We ran PBE on AuSnF8 in C2/m and found that its mass per unit volume is 4.76 g/cm3, its E_compound − E_competing phases is 58 meV per atom and its E_coh per atom is 3.12 eV atom⁻¹.

We ran r2SCAN+rVV10 on Nb2O3I4 in No. 11 and found that its mass per unit volume is 5.33 g/cm3, its E_compound − E_competing phases is 20 meV per atom and its E_coh per atom is 4.74 eV atom⁻¹.

When Ag2PdCl6 in P-31m is calculated with r²SCAN, the mass per unit volume is 3.76 g/cm3 and the E_coh per atom is 2.56 eV atom⁻¹.

When CaYMnGe2 in No. 63 is calculated with r²SCAN, the mass per unit volume is 5.00 g/cm3, the E_coh per atom is 4.15 eV atom⁻¹ and the Fermi-level density of states is 0.30 per eV per atom.

When Ra4BiAsO in P4/nmm is calculated with r²SCAN, the mass per unit volume is 7.32 g/cm3, the E_compound − E_competing phases is -3 meV per atom and the E_coh per atom is 3.54 eV atom⁻¹.

In experiments on MoN (hexagonal), the density is 9.2 g/cm³ (298 K). When MoN in Cmce is calculated with r²SCAN, the mass per unit volume is 9.06 g/cm3, the E_coh per atom is 5.73 eV atom⁻¹ and the Fermi-level density of states is 0.31 per eV per atom.

We ran r²SCAN on LiYTi2O6 in No. 146 and found that its mass per unit volume is 4.07 g/cm3, its E_compound − E_competing phases is 23 meV per atom and its E_coh per atom is 6.55 eV atom⁻¹.

When Li2MnCl5 in C2/m is calculated with r2SCAN+U+rVV10, the mass per unit volume is 2.51 g/cm3 and the E_compound − E_competing phases is 30 meV per atom.

When Li2MnO2 in No. 5 is calculated with r2SCAN+rVV10, the mass per unit volume is 3.39 g/cm3, the E_compound − E_competing phases is 28 meV per atom and the E_coh per atom is 4.45 eV atom⁻¹.

When Tl2PoSe4 in No. 26 is calculated with r2SCAN+rVV10, the mass per unit volume is 7.40 g/cm3, the E_compound − E_competing phases is 21 meV per atom and the E_coh per atom is 2.81 eV atom⁻¹.

When Fe7GaN2 in No. 225 is calculated with r²SCAN, the mass per unit volume is 7.42 g/cm3, the E_compound − E_competing phases is 122 meV per atom, the E_coh per atom is 4.57 eV atom⁻¹ and the Fermi-level density of states is 0.62 per eV per atom.

When LiCo2Sb3As3 in No. 148 is calculated with PBE, the mass per unit volume is 6.92 g/cm3, the E_compound − E_competing phases is 108 meV per atom, the E_coh per atom is 3.39 eV atom⁻¹ and the Fermi-level density of states is 0.44 per eV per atom.